First-principles data

crystal & symmetry & theory & aggregate compressional wave velocity V$_P$ [km s⁻¹] & transverse sound velocity v$_t$ of the polycrystalline aggregate [km s⁻¹] & Debye temperature Θ$_D$ from the average sound velocity [K] \\
\hline
C$_2$MoNb & P$\bar{6}$2m & PBEsol & 8.136 & 4.466 & 672.2 \\
AgAuRhZn$_3$ & I4/mmm & PBEsol & 4.185 & 1.938 & 266.4 \\
CoIr$_2$Sc & C2/m & PBEsol & 5.132 & 2.755 & 380.8 \\
Co$_8$N & Fm$\bar{3}$m & MACE-MPA-0 (machine-learned potential) & 6.045 & 3.376 & 513.6 \\
AgBC$_4$P$_4$ & P$\bar{4}$3m & r2SCAN & 4.257 & 1.090 & 123.1 \\
Mg2Pt6B & Fm-3m & PET-OMat-S (machine-learned potential) & 4.141 & 1.959 & 266.2 \\
BaCaSr$_4$ & Amm2 & r2SCAN & 2.725 & 1.506 & 130.6 \\
AlIn3AsSb3 & Cm & MACE-MPA-0 (machine-learned potential) & 3.708 & 1.933 & 201.3 \\